At the r2SCAN molecular dynamics level, the recoil ejection of Hf from the surface of bare monoclinic HfO2(-111) slab (kick 50° from the outward normal at a random open azimuth to the Hf atom, which has 6 Hf-O bonds to the surface and lies 0.91 Å below the highest atom, 1.31 nm² cell at 0 K, one trajectory after a recoil of 37.87 eV, the departing fragment being the kicked atoms with any ligands that hung on them, less any that have broken away) shows a peak retarding force on the leaving fragment of 7.18 eV/Å and a fragment rise at F_max of 3.39 Å.